First-principles data

According to PBEsol ΔSCF on r2SCAN+rVV10 geometries, a surface Ti atom (bonded to 7 Si, and to Cl and 2 Si of the adsorbate; 0.1 Å above the adsorbate-free surface's top heavy atom) beside reacted Si2Cl6 (split into Cl2Si2 (on Si and Ti), 3 × Cl (on Ti) and Cl (on Si and Ti)) on clean (001) face of TiSi₂ in the C54 structure (adsorbed at an areal density of 0.64/nm²) (remark: its lab check passed, but had no case like this; the thin slab distorts; the surface is metastable, as it has a lower form; other products may be lower) has a Ti 2p3/2 core-level shift with respect to the substrate line of 0.61 eV.